With DFT-PBEsol, we obtain for the band of the O-H stretch of hydrogen-bonded OH bonded to Si (one mode per cell) at the reacting site after the step Ta-O-H* + HfCl4 → Ta-O-HfCl3* + HCl (earlier: TaCl5 binds at O-H and loses Cl as HCl, then H2O replaces the grafted group's Cl with OH, releasing HCl (four times)) on OH-terminated α-cristobalite SiO2(101) with 4.9 single Si-OH groups per nm² (cell area 1.6 nm²) (remark: the product may have lower forms) a bond length averaged over the stretching bonds of 0.995 Å.